[HSE06 on r2SCAN+rVV10 geometries] unsupported 4-cation-layer (101) slab cleaved from ferroelectric o-ZrO2 (Pca21), polar axis [001], positive face: F⁻ added, negative face: O → F, 1 each per 37 Å² (remark: this method missed its lab check; the k-mesh can miss a band edge): ionization energy from the bulk VBM at the positive polar surface = 7.91 eV, ionization energy (IE) from the bulk VBM at the face with negative polarization charge = 8.61 eV
[r2SCAN+rVV10] unsupported (211) nanosheet comprising 5 cationic layers of antipolar Pbca-HfO2, indices based on a 10.0 × 5.2 × 5.0 Å unit cell, -3% in-plane biaxial strain, no adsorbates (remark: not checked against measurements; the k-mesh can miss a band edge): IP (average of both sides) = 7.31 eV, average electron affinity (EA) of the top and bottom surfaces = 2.97 eV, theoretical energy gap (counting any surface states) = 4.33 eV
[r2SCAN+rVV10] a free-standing (011) film of 8 cation layers cut from antipolar orthorhombic (Pbca) Hf0.5Zr0.5O2, indexed on a 10.0 × 5.2 × 5.1 Å cell, Hf and Zr in alternate planes, bare (remark: the same calculation in HSE06 missed its lab check; the k-mesh can miss a band edge): ionisation energy from the bulk band edge (face with the higher vacuum level) = 6.94 eV, depth of the bulk valence band maximum below the lower of the two surface vacuum levels = 6.88 eV